Simulation summary

| Crystal | Space group | Case | Functional | Remark | Result |
|---|---|---|---|---|---|
| Cd5S4Se | #82 | - | r2SCAN+rVV10 | - | computed minimum vertical band gap 1.404 eV |
| full-Heusler HfNi2Sn(110) slab | #225 | 8.8 Å thick film | r²SCAN | - | vacuum work function 4.23 eV |
| NiAu2Zn2(001) slab | #12 | 15.9 Å thick film | r²SCAN | - | density of states within about 0.2 eV of the Fermi energy 0.412 states/eV per atom |
| TiTa3O6 | #148 | substitutional Cl on the O site (ClO) (4-fold site), sublattice concentration 1/24 | HSE | doubtful: the step to a band edge, which was taken from another method's bands, may not hold here | computed largest E_g near the Fermi energy 0.642 eV |